First-principles data

hexagonal ZrHfCTe (No. 186), neutral Cᵢ, 32-atom host supercell
functional: DFT-HSE06
D(E) averaged from about 0.4 eV below to about 0.4 eV above EF: 0.241 states/eV per atom